Computed values

DFT-HSE06 predicts that VWMoPd [P4mm] (P4mm order with 43% unlike pairs) (remark: doubtful: it includes the strain energy of another functional's geometry) has an energy relative to the I4mm ordering of -41.88 meV per atom.